Task: estimate the r²SCAN result for Cl at the Te position in ordered CdSe0.5Te0.5 in P3m1, #156 (1 in 9).
Answer: cell parameter a 4.488 angstrom, lattice constant c 7.366 angstrom, mean distance between the dopant and its 4 nearest neighbours 2.931 angstrom and ΔV_atom/V_atom 0.401 %

Q: What does HSEsol give for the (11-20) surface of Ca3N2 in P-3m1 (9.6 Å film)?
A: The calculated energy band gap is 1.3 eV.
Experiment gives bulk Ca3N2 (α, anti-bixbyite, Ia-3) a band gap of 1.55 eV.

Q: What does GGA-PBEsol give for the (100) surface of KNaMoO2F4 in P4/nmm, #129 (9.0 Å film)?
A: The electron affinity is 5.3 eV.

Q: What does HISS+SOC give for the (100) surface of LiBaGaP2 in C2/m, #12 (10.8 Å film)?
A: The electron affinity is 2.4 eV.

Task: estimate the GGA-PBEsol result for the (100) surface of RuPt4Pd3 in I4/mmm (5.8 Å film).
Answer: specific surface energy 2.3 J/m²

Task: estimate the GGA-PBEsol result for ordered Cs0.5K0.5AlTe2 in C2, #5.
Answer: cell volume per atom 38 Å³ per atom

Task: estimate the WC result for Pb at the Bi position (site 2 of 2) in BaBiO3 in P-1, #2 (1 in 6) (remark: doubtful: it includes the strain energy of another functional's geometry).
Answer: substitution energy 0.5 eV

Task: estimate the HISS result for Ni3Al2AgCu9 in Cm (remark: doubtful: it includes the strain energy of another functional's geometry).
Answer: excess enthalpy over a mechanical mixture of R3m NiAgCu3 and R3m NiAlCu3 37.48 meV/atom

Task: estimate the MS1 result for the (100) surface of Ta4CS5 in C2/m, #12 (7.3 Å film) (remark: doubtful: it includes the strain energy of another functional's geometry).
Answer: specific surface energy 0.2 J/m²

Q: What does GGA-PBEsol give for IrPt6Ag in P4/mmm, #123?
A: The cell parameter a is 3.927 angstrom, the lattice constant c is 7.807 angstrom, the mass density is 20.29 g/cc, the mean nearest-neighbour (NN) spacing is 2.746 angstrom and the average distance from Pt to its 12 nearest neighbors is 2.771 angstrom.

Q: What does HSE give for the (001) surface of CaZnSn in Pnma, #62 (7.9 Å film) (remark: doubtful: it includes the strain energy of another functional's geometry)?
A: The specific surface energy is 0.8 J/m².

Task: estimate the SevenNet-l3i5 (machine-learned potential) result for SrPbTa2O7 in C2.
Answer: cell volume per atom 19 Å³ per atom

Task: estimate the r²SCAN result for ordered CdSe0.25Te0.75 in Amm2, #38.
Answer: effective mass of electrons 0.09 m_e

Q: What does GGA-PBEsol give for NiTe in R3m, #160?
A: The average DOS within approximately ±0.2 eV of the Fermi level is 0.567 states/eV per atom.

Task: estimate the GGA-PBEsol result for a neutral Pd monovacancy (12-fold site) in CrPd5P in P4/mmm, #123 (28-atom cell).
Answer: average DOS within approximately ±0.4 eV of the Fermi level 0.718 states/eV per atom, spin polarization P close to the Fermi level 66.99 %, M_tot per cell 13.5 μ_B and largest atomic spin magnetic moment 3.228 μ_B

Task: estimate the r²SCAN result for a neutral W-on-Nb antisite in TaNb2W4Mo in Pmmm, #47 (32-atom cell, from the pure elements).
Answer: ΔEf 0.0 eV

Q: What does HSE give for P at the Se position in ordered Sn0.5Ge0.5Se0.5Te0.5 in Cm, #8 (1 in 9)?
A: The calculated largest energy gap near the Fermi level is 0.213 eV and the calculated HOMO-LUMO energy gap ΔEHL is 0.000 eV.

Q: What does r²SCAN give for Ti at the Hf position (site 3 of 5) in Hf5ZrC3N3 in P3m1, #156 (1 in 15)?
A: The cell parameter a is 3.244 angstrom, the lattice constant c is 15.87 angstrom, the mean distance between the dopant and its 6 nearest neighbours is 2.284 angstrom and the ΔV_atom/V_atom is -0.915 %.

Q: What does DFT-LDA give for Ag2CuAl9 in P-3, #147?
A: The average DOS within approximately ±0.4 eV of the Fermi level is 0.355 states/eV per atom.

Q: What does r²SCAN give for Ge at the In position (next to 3 As and 1 Sb) in ordered In0.2Al0.8As0.5Sb0.5 in P1, #1 (1 in 4) (remark: doubtful: the k-mesh, or the interpolation on it, may be too coarse)?
A: The mean distance between the dopant and its 4 nearest neighbours is 2.546 angstrom.

Task: estimate the r²SCAN result for W at the Mo position (6-fold site) in Mo3C2Si in P6_3/mmc, #194 (1 in 24) (remark: doubtful: the cells may differ in a second way, such as a distortion that only some of them made, so their differences needn't come from the stated change).
Answer: average DOS within approximately ±0.4 eV of the Fermi level 0.625 states/eV per atom

Q: What does HSE give for the (110) surface of chalcopyrite In0.5Ga0.5As (6.2 Å film)?
A: The mean nearest-neighbour (NN) spacing is 2.489 angstrom, the film thickness measured between the outermost atomic centers is 4.820 angstrom and the shortest interatomic contact is 2.421 angstrom.

Q: What does HSE give for Bi substituting for Ge (site 2 of 2) in MgSnGe2O6 in R3 (1 in 8) (remark: doubtful: it includes the strain energy of another functional's geometry)?
A: The substitution energy is 4.9 eV.

Task: estimate the GGA-PBEsol result for ordered RuGe0.2Si0.8 in P4/mmm, #123.
Answer: elastic stiffness c33 498.3 GPa, elastic stiffness c44 82.83 GPa, Poisson's ratio from the Hill-averaged bulk and shear moduli 0.317, longitudinal acoustic velocity (polycrystalline average) 6.789 km s⁻¹, isotropic aggregate VS 3.516 km s⁻¹ and ΘD (elastic) 503.6 K